First-principles data

Task: estimate the PBEsol ΔSCF on r2SCAN geometries result for an added O atom (bonded to 6 Ti at 2.19 to 2.21 Å; 4.3 Å into the electrode from the electrode's outer plane) at O on N's site (4.3 Å into the electrode from the electrode's outer plane) in a stack of amorphous ZrO2 between TiN(001) electrodes with 5.2 more O per nm² (remark: atoms' shifts narrowly missed their lab check; one small model of the interface).
Answer: Fermi-level-referenced O 1s binding energy (calibrated with one measured line) 531.59 eV

Task: estimate the PBEsol ΔSCF on r2SCAN+rVV10 geometries result for a surface O atom (bonded to H and 2 Al; donating an H bond to O; 2.5 Å below the adsorbate-free surface's top heavy atom) beside intact adsorbed W(CO)6 on OH-terminated amorphous Al₂O₃ (7.2 OH nm⁻²) (at a coverage of 0.90/nm²) (remark: its lab check passed, but had no case like this; one small patch, and a learned potential made the glass; the surface is metastable, as it has a lower form; a bond of the surface opens).
Answer: E_B(O 1s) (adsorbate-free surface E_vac = 0, calibrated to one experimental line) 537.65 eV and O 1s binding energy shift relative to the substrate peak 1.60 eV

Task: estimate the HSE06 ΔSCF on r2SCAN+rVV10 geometries result for an O atom (in C4H13N2OTi; bonded to H and Ti; donating an H bond to O) of the adsorbed product of the step O-Ti(NMe2)3* + OH → O-Ti(NMe2)2(OH)* + NMe2 (earlier: Ti(NMe2)4 binds at O-H and loses NMe2 as HNMe2) on TiO₂(001) (anatase, hydroxylated, terminal OH at 4.7 nm⁻²) (at a coverage of 0.78/nm²) (remark: its lab check passed, but had no case like this; the real surface's full reconstruction is left out; the product may have lower forms).
Answer: E_B(O 1s) (adsorbate-free surface E_vac = 0, calibrated to one experimental line) 536.19 eV and O 1s binding energy shift relative to the substrate peak 0.43 eV

Task: estimate the r2SCAN ΔSCF on r2SCAN+rVV10 geometries result for a surface O atom (bonded to 3 Zr, and to Al of the adsorbate; 0.8 Å below the adsorbate-free surface's top heavy atom) beside intact adsorbed AlCl3 on monoclinic ZrO₂(1̄11) hydroxylated to 4.5 bridged OH groups/nm² (at a coverage of 0.75/nm²) (remark: its lab check passed, but had no case like this; a bond of the surface opens).
Answer: E_B(O 1s) (adsorbate-free surface E_vac = 0, calibrated to one experimental line) 534.83 eV, O 1s binding energy shift relative to the substrate peak 0.17 eV, initial-state O 1s chemical shift referenced to the substrate signal -0.03 eV and O 1s core-level shift from the substrate line (final-state part only) 0.20 eV

Q: What does RPBE ΔSCF on r2SCAN+rVV10 geometries give for an O atom (bonded to C, and to Al of the surface) of intact adsorbed hexafluoroacetylacetone (enol) on clean (111) surface of aluminum (at a coverage of 0.91/nm²) (remark: its lab check passed, but had no case like this)?
A: The O 1s core-level binding energy relative to E_F (calibrated against one experimental peak) is 531.51 eV.

Q: What does PBEsol ΔSCF on r2SCAN+rVV10 geometries give for a surface O atom (bonded to Si, and to Sb of the adsorbate; 0.3 Å below the adsorbate-free surface's top heavy atom) beside the adsorbed product of the step O-Sb(OEt)2* + H2S → O-Sb(OEt)(SH)* + EtOH (earlier: Sb(OEt)3 binds at O-H and loses OEt as EtOH) on α-cristobalite SiO2(101) with 4.9 single silanols per nm² (coverage 0.61 per nm²) (remark: its lab check passed, but had no case like this; the product may have lower forms; less sure, as electrons probably drifted into a level that the hole pulls down)?
A: The E_B(O 1s) (adsorbate-free surface E_vac = 0, calibrated to one experimental line) is 537.13 eV and the O 1s binding energy shift relative to the substrate peak is -0.82 eV.

Q: What does HSE06 ΔSCF on r2SCAN+rVV10 geometries give for an O atom (bonded to H and C; donating an H bond to Cl) of intact adsorbed HCOOH on chlorinated monoclinic HfO₂(1̄11) surface holding 6.9 bridging and 2.3 terminal Cl per nm² (at a coverage of 0.76/nm²) (remark: its lab check passed, but had no case like this)?
A: The E_B(O 1s) (adsorbate-free surface E_vac = 0, calibrated to one experimental line) is 540.19 eV and the O 1s binding energy shift relative to the substrate peak is 3.14 eV.

Task: estimate the HSE06 ΔSCF on r2SCAN+rVV10 geometries result for a surface O atom (bonded to H and 2 Zn; 0.2 Å above the adsorbate-free surface's top heavy atom) beside intact adsorbed EtSH on hydroxylated wurtzite ZnO(0001), with 5.6 bridging OH per nm² (coverage 0.92 per nm²) (remark: its lab check passed, but had no case like this; the slab has an unscreened polarization field; the slab's own field lowers the top's lines by roughly 0.2 eV against the substrate's; at best metastable, as a reacted form is lower; a bond of the surface opens).
Answer: E_B(O 1s) (adsorbate-free surface E_vac = 0, calibrated to one experimental line) 534.24 eV and O 1s binding energy shift relative to the substrate peak 1.12 eV

Q: What does r2SCAN ΔSCF on r2SCAN+rVV10 geometries give for an O atom (in C2H3O2; bonded to C, and to 2 La of the surface; accepting an H bond from O) of the adsorbed product of the step OH* + AcOH → OAc* + H2O on hydroxylated hexagonal La2O3(0001), with 10.0 OH per nm² (coverage 0.83 per nm²) (remark: its lab check passed, but had no case like this; one of several forms of this termination; the surface is metastable, as it has a lower form; the product may have lower forms; a little less sure, as it converged slowly)?
A: The E_B(O 1s) (adsorbate-free surface E_vac = 0, calibrated to one experimental line) is 535.64 eV.

Task: estimate the RPBE ΔSCF on r2SCAN+rVV10 geometries result for an O atom (bonded to C; one of 3 alike) of intact adsorbed tricarbonyl(1,3-cyclohexadiene)ruthenium on clean (111) surface of copper (at a coverage of 1.14/nm²) (remark: its lab check passed, but had no case like this; partly dissociated, with a bond stretched by over 18%; at best metastable, as a reacted form is lower).
Answer: O 1s core-level binding energy relative to E_F (calibrated against one experimental peak) 531.89 eV

Task: estimate the r2SCAN ΔSCF on r2SCAN+rVV10 geometries result for an O atom (in Cl2MoO2; bonded to Mo) of reacted MoO2Cl2 (turned into Cl3MoO2 (with Cl from the slab, on Si)) on Si0.5Ge0.5(100)-(2×1), with one Cl on each dimer atom (coverage 0.82 per nm²) (remark: its lab check passed, but had no case like this; one random arrangement of the alloy; other products may be lower; less sure, as electrons probably drifted into a level that the hole pulls down).
Answer: E_B(O 1s) (adsorbate-free surface E_vac = 0, calibrated to one experimental line) 536.86 eV

Task: estimate the r2SCAN ΔSCF on r2SCAN+rVV10 geometries result for a surface O atom (bonded to 3 In, and to Zn of the adsorbate; 0.4 Å below the adsorbate-free surface's top heavy atom) beside the adsorbed product of the step O-ZnEt* + H2O → O-Zn(OH)* + C2H6 (earlier: ZnEt2 binds at O-H and loses Et as C2H6) on OH-terminated bixbyite In₂O₃(111) with a bridging OH density of 3.4 nm⁻² (at a coverage of 0.56/nm²) (remark: its lab check passed, but had no case like this; the product may have lower forms).
Answer: E_B(O 1s) (adsorbate-free surface E_vac = 0, calibrated to one experimental line) 534.17 eV, O 1s binding energy shift relative to the substrate peak 0.30 eV, initial-state O 1s chemical shift referenced to the substrate signal 0.10 eV and O 1s core-level shift from the substrate line (final-state part only) 0.20 eV